DFT results

formula	system	method	remark	result
H-terminated Si(100)-(2×1) (one H per dimer atom)	band of the Si-H stretch of SiH bonded to three Si (2 modes per cell) at the reacting site after the step Si-H* + RuCp2 → Si-Ru(C5H5)* + CpH, cell area 1.2 nm²	rev-vdW-DF2	the product may have lower forms	bond length averaged over the stretching bonds 1.509 Å
α-cristobalite SiO$_{2}$(101) with a single-silanol density of 4.9 nm⁻²	band of the Si-O stretch of O bonded to Hf and Si (mixed with the Hf-O stretch of O bonded to Hf and Si; one mode per cell) at the reacting site after the step O-H* + HfCl4 → O-HfCl3* + HCl, cell area 1.6 nm²	PBEsol	the product may have lower forms	bond length averaged over the stretching bonds 1.629 Å
hydroxyl-terminated monoclinic HfO$_{2}$($\bar{1}$11) with 2.3 terminal and 2.3 bridged OH per nm²	band of the O-H stretch of weakly hydrogen-bonded OH bonded to Hf (one mode per cell) at the reacting site after the step Mo(CO)6 → Mo(CO)5* + CO, cell area 1.3 nm²	rev-vdW-DF2	the product may have lower forms	bond length averaged over the stretching bonds 0.973 Å
Al$_{2}$O$_{3}$ (amorphous, surface OH: 7.2 nm⁻²)	band of the O-H stretch of OH bonded to two Al (the 2nd highest in wavenumber of 3 such; one mode per cell), cell area 1.1 nm²	r²SCAN+rVV10	one small patch, and a learned potential made the glass	bond length averaged over the stretching bonds 0.966 Å; bond-parallel Cartesian force constant k$_{∥}$ between the two bonded atoms 47.2 eV/Å²